DFT results

RPBE-D3//r2SCAN+rVV10 run on atomic Cl adsorbed on GaN(0001), with OH on three in four of the top Ga atoms and H2O on the rest, coverage 0.95 per nm² (remark: not checked against measurements; the slab has an unscreened polarization field; the surface is metastable, as it has a lower form) finished: energy of adsorption, negative when adsorption is favorable = -0.77 eV, adsorption energy referenced to half a gas-phase Cl2 molecule = 0.53 eV
optB88-vdW//rev-vdW-DF2 run on adsorbed SiCl4 on Ni/Si-terminated NiSi(111) (remark: the same calculation in rev-vdW-DF2 missed its lab check) finished: Ead (negative = bound) = -0.52 eV, E_form (ref. HCl(g), SiH4(g), H2(g)) = -3.78 eV
CCSD(T)-corrected RPA+rSE//r2SCAN+rVV10 run on CH4-adsorbed α-quartz SiO2 (0001) surface, 9.7 geminal silanol groups/nm², coverage 0.70 per nm², intact (remark: this method missed its lab check) finished: energy of adsorption, negative when adsorption is favorable = -0.11 eV
HSE06-D3//r2SCAN+rVV10 run on EtI adsorbed on amorphous Si3N4 with 4.3 NH2 and 4.3 NH per nm², coverage 0.86 per nm², intact (remark: not checked against measurements; one small patch, and a learned potential made the glass; the surface is metastable, as it has a lower form) finished: energy of adsorption, negative when adsorption is favorable = -0.68 eV
vdW-DF2 run on NbCl5 adsorbate on the clean (0001) surface of cobalt, coverage 1.19 per nm², intact (remark: the same calculation in r2SCAN+rVV10 missed its lab check) finished: energy of adsorption, negative when adsorption is favorable = -1.65 eV
r2SCAN+rVV10 run on atomic F adsorbed on fluorinated α-Al2O3(1-102), with 8.2 terminal F and 8.2 bridging F per nm², coverage 0.82 per nm² (remark: not checked against measurements; the gap nearly closes, so it's sensitive to the cell and method; the clean slab may have lower forms; the surface is metastable, as it has a lower form; a bond of the surface opens) finished: energy of adsorption, negative when adsorption is favorable = -2.39 eV, adsorption energy referenced to half a gas-phase F2 molecule = -1.52 eV
RPBE run on chlorine adatom on a clean iridium (111) surface, coverage 0.98 per nm² (remark: the same calculation in r2SCAN+rVV10 missed its lab check) finished: energy of adsorption, negative when adsorption is favorable = -2.57 eV, adsorption energy referenced to half a gas-phase Cl2 molecule = -1.27 eV
RPBE-D3//r2SCAN+rVV10 run on AlCl3 on unpassivated AlN(10-10), coverage 1.08 per nm², intact (remark: not checked against measurements; counts from the monomer, though the vapour can be largely dimers; at best metastable, as a reacted form is lower in r2SCAN+rVV10) finished: energy of adsorption, negative when adsorption is favorable = -3.90 eV
rev-vdW-DF2//r2SCAN+rVV10 run on SiCl2 on the 2×1 Si(100) surface, each dimer half OH- and half H-terminated, with the OH ends all on one side of the row, coverage 0.85 per nm², intact (remark: not checked against measurements; at best metastable, as a reacted form is lower in r2SCAN+rVV10) finished: energy of adsorption, negative when adsorption is favorable = -1.11 eV
RPBE-D3//r2SCAN+rVV10 run on pyridine adsorbed on hydroxylated monoclinic HfO2(001), with 7.6 bridging OH per nm², coverage 0.95 per nm², intact (remark: not checked against measurements) finished: energy of adsorption, negative when adsorption is favorable = -0.82 eV
r2SCAN+rVV10//rev-vdW-DF2 run on C2H6/Ru(10-15) (remark: the same calculation in rev-vdW-DF2 missed its lab check) finished: Ead (negative = bound) = -0.65 eV, ΔEf [CH4(g)/H2(g) reference] = 0.15 eV
r2SCAN+rVV10 run on CO2 adsorbed on TiN(111) with a full monolayer of NH at the next N lattice sites, coverage 1.08 per nm², intact (remark: not checked against measurements; an idealized termination; at best metastable, as a reacted form is lower in r2SCAN+rVV10) finished: energy of adsorption, negative when adsorption is favorable = -0.19 eV